| crystal | space group | system | functional | result |
|---|---|---|---|---|
| ordered CdS$_{0.75}$Te$_{0.25}$ | Cm | Br-on-Te substitution, 1 in 4 | SevenNet-l3i5 (machine-learned potential) | substitutional energy -0.67 eV |
| ordered MgAs$_{0.5}$P$_{3.5}$ | P1 | - | DFT (PBEsol) | polycrystalline P-wave velocity 6.122 km/s; polycrystalline transverse sound velocity 3.519 km/s; Debye temperature from elastic constants 430.3 K |
| Ca$_{2}$Ni$_{4}$InSi$_{3}$ | P-4m2 | - | TASK | D(E) averaged from about 0.4 eV below to about 0.4 eV above E$_{F}$ 0.527 states/eV per atom |
| magnesium chromate (MgCrO$_{4}$) | C2/m | P-on-O substitution (site 3 of 5), 1 in 32 | DFT (PBEsol) | calculated gap between the highest occupied and lowest unoccupied levels 0.000 eV |